Calculated properties

Formula, Space group, lab value, Method, Result
O₆Pb₂SbSc, No. 146, -, r²SCAN+rVV10, crystal density 8.47 g/cm3; energy above the lowest-energy combination of other phases 8 meV per atom; cohesive energy (E_coh) 5.15 eV/atom
Mn2GeSi2, Pcca, -, r2SCAN meta-GGA, crystal density 5.90 g/cm3; energy above the lowest-energy combination of other phases 207 meV per atom; cohesive energy (E_coh) 3.99 eV/atom; total density of states (TDOS) at E_F 0.22 per eV per atom
Ba₉FeO₁₀, No. 164, -, r²SCAN+U, crystal density 5.64 g/cm3; energy above the lowest-energy combination of other phases 65 meV per atom
Cs₃F₉Mn₂, No. 5, -, r²SCAN+U+rVV10, crystal density 4.44 g/cm3
AsCuTi, No. 189, -, r2SCAN meta-GGA, crystal density 7.12 g/cm3; energy above the lowest-energy combination of other phases 193 meV per atom; cohesive energy (E_coh) 4.33 eV/atom; total density of states (TDOS) at E_F 0.45 per eV per atom
Mg₃N₄W, No. 63, -, DFT (PBEsol), crystal density 4.85 g/cm3
TmCd2, P6/mmm, -, r2SCAN meta-GGA, crystal density 9.33 g/cm3; energy above the lowest-energy combination of other phases -22 meV per atom; total density of states (TDOS) at E_F 0.61 per eV per atom
LuAgSe2, P-3m1, "LuAgSe2 (orthorhombic, AgErSe2 type, P212121): density 7.64 g/cm³ (X-ray density)", r2SCAN meta-GGA, crystal density 7.84 g/cm3; energy above the lowest-energy combination of other phases 10 meV per atom; cohesive energy (E_coh) 4.41 eV/atom
H₄LiV₂, No. 12, -, r2SCAN meta-GGA, crystal density 3.40 g/cm3; energy above the lowest-energy combination of other phases 76 meV per atom; cohesive energy (E_coh) 3.14 eV/atom; total density of states (TDOS) at E_F 0.17 per eV per atom
K2NiF4-type Ba₂O₄Zr, -, -, DFT (PBE), crystal density 5.93 g/cm3; energy above the lowest-energy combination of other phases -10 meV per atom; cohesive energy (E_coh) 6.30 eV/atom
B₂O₃, No. 167, "B2O3 (amorphous): density 1.85 g/cm³ (glass); B2O3 (phase not stated): cohesive energy 3145.7 kJ/mol (298 K, enthalpy of atomisation at 298.15 K)", r²SCAN+rVV10, crystal density 2.40 g/cm3; cohesive energy (E_coh) 6.76 eV/atom
SeTa₈Zr, No. 129, -, DFT (PBE), crystal density 13.98 g/cm3; energy above the lowest-energy combination of other phases 59 meV per atom; cohesive energy (E_coh) 7.60 eV/atom; total density of states (TDOS) at E_F 1.16 per eV per atom
HgK₂Pb, No. 63, -, r2SCAN meta-GGA, crystal density 5.23 g/cm3; energy above the lowest-energy combination of other phases 7 meV per atom; cohesive energy (E_coh) 1.55 eV/atom
NaP, No. 19, -, r²SCAN+rVV10, crystal density 2.14 g/cm3; energy above the lowest-energy combination of other phases 6 meV per atom; cohesive energy (E_coh) 2.84 eV/atom
Ba₂FeO₆Ti, No. 166, -, r2SCAN meta-GGA, crystal density 5.90 g/cm3; energy above the lowest-energy combination of other phases 0 meV per atom; cohesive energy (E_coh) 5.88 eV/atom
LaNiP, No. 194, -, r2SCAN meta-GGA, crystal density 6.61 g/cm3; energy above the lowest-energy combination of other phases -56 meV per atom; cohesive energy (E_coh) 5.27 eV/atom; total density of states (TDOS) at E_F 0.37 per eV per atom
elpasolite CeCl₆Cs₂Na, -, -, r²SCAN+rVV10, crystal density 3.34 g/cm3; energy above the lowest-energy combination of other phases 1 meV per atom; cohesive energy (E_coh) 4.00 eV/atom
Zn2Sc2(CN2)5, P-1, -, r²SCAN+D4, crystal density 3.10 g/cm3
Al₂CrO₈Zn₃, No. 12, -, r²SCAN+U, crystal density 5.15 g/cm3; energy above the lowest-energy combination of other phases 34 meV per atom
Ba3GaGeH5, R3m, -, r2SCAN meta-GGA, crystal density 4.42 g/cm3; energy above the lowest-energy combination of other phases 29 meV per atom; cohesive energy (E_coh) 3.05 eV/atom
B₄Ta₄W, No. 71, -, DFT (PBE), crystal density 14.73 g/cm3; cohesive energy (E_coh) 8.05 eV/atom; total density of states (TDOS) at E_F 0.24 per eV per atom
Fe₆K₂O₉, No. 2, -, r²SCAN+U, crystal density 4.04 g/cm3; energy above the lowest-energy combination of other phases 52 meV per atom
MnScTiO4, C2/c, -, r²SCAN+U, crystal density 4.19 g/cm3; energy above the lowest-energy combination of other phases 22 meV per atom
rocksalt GdN, -, density 9.103 g/cm³ (X-ray), r2SCAN meta-GGA, crystal density 9.24 g/cm3; energy above the lowest-energy combination of other phases -497 meV per atom; cohesive energy (E_coh) 6.18 eV/atom; total density of states (TDOS) at E_F 0.03 per eV per atom
alpha-CdO₄S, -, density 4.69 g/cm³ (rhombic), r2SCAN meta-GGA, crystal density 4.71 g/cm3; energy above the lowest-energy combination of other phases -92 meV per atom; cohesive energy (E_coh) 4.10 eV/atom
Bi2B3O6(BO3), C2, -, r²SCAN+rVV10, crystal density 5.98 g/cm3; energy above the lowest-energy combination of other phases 76 meV per atom; cohesive energy (E_coh) 5.92 eV/atom
MnCrTeSeI, Pnma, -, r²SCAN+rVV10, crystal density 5.72 g/cm3; cohesive energy (E_coh) 3.45 eV/atom
α-MnS, No. 225, "density 4 g/cm³ (α, cubic, 298 K), cohesive energy 185 kcal/mol (six-coordinate structure)", r²SCAN+rVV10, crystal density 4.24 g/cm3; energy above the lowest-energy combination of other phases 13 meV per atom; cohesive energy (E_coh) 4.36 eV/atom
EuMgF4, Cmc21, "EuMgF4 (Cmcm): density 5.21 g/cm³ (X-ray density, X-ray powder diffraction)", r²SCAN+rVV10, crystal density 5.34 g/cm3; energy above the lowest-energy combination of other phases 22 meV per atom; cohesive energy (E_coh) 5.28 eV/atom
AsFeNiO₅, No. 2, -, r²SCAN+U, crystal density 5.08 g/cm3; energy above the lowest-energy combination of other phases 7 meV per atom
Na2BeCoO4, Pc, -, r2SCAN meta-GGA, crystal density 3.19 g/cm3; energy above the lowest-energy combination of other phases 64 meV per atom; cohesive energy (E_coh) 4.54 eV/atom
CrLiMoO₄, No. 20, -, r²SCAN+U, crystal density 4.73 g/cm3; energy above the lowest-energy combination of other phases 61 meV per atom